Simulation summary

Within HSE, La on Hf's site next to Y on Hf's site in HfO2 [Pca21] (in its lowest form at each charge) (remark: the pair may not be bound; not checked against measurements) is found to have a V_rel (q = -2, E_F = VBM) of 22.2 Å³, a relaxation volume at charge -2, Fermi level at the bottom of the conduction band of 19.4 Å³, a sensitivity of the defect formation energy to biaxial tensile strain in the (001) plane, charge state -2, electron chemical potential at the VBM of -406 meV/% and a formation energy strain slope, uniaxial tension ∥ [100], q = -2, E_F − E_VBM = 0 of -77 meV/%.
As in place of one Ni atom 5.2 Å below the ferromagnetic Ni(100) surface was studied in r2SCAN+rVV10 on rescaled rev-vdW-DF2 geometries (remark: the same calculation in rev-vdW-DF2 missed its lab check on pure metals), where its As_Ni defect formation energy with chemical potentials from gas-phase AsH₃ minus 3/2 H₂ for As and the ferromagnetic elemental solid for Ni equals -1.09 eV.
Within ωB97M-V/SMD//B3LYP-D4, the cleavage of the Si–O bond by HF in water for the Si(OH)₂F-OSi(OH)₃ cluster model of SiO₂ (2 extra explicit H2O, [etchant] = 1 M, associative alternative to the lowest pathway found) (remark: this method missed its lab check) is found to have a Gibbs free energy barrier at 25 °C (largest rise from the reactants or any preceding minimum) of 42.1 kJ mol⁻¹.
Within optB88-vdW//rev-vdW-DF2, the reaction Ru(C6H6)(chd)* → Ru(chd)* + C6H6* on Al-terminated RuAl(100) precovered with 6.2 CH3 per nm² (1.61 nm² cell, chd: 1,3-cyclohexadiene) (remark: the same calculation in rev-vdW-DF2 missed its lab check on clean surfaces' barriers; the clean surface's value is doubtful) is found to have a change in transition-state energy from the clean surface, with both energies relative to the gas of 0.02 eV.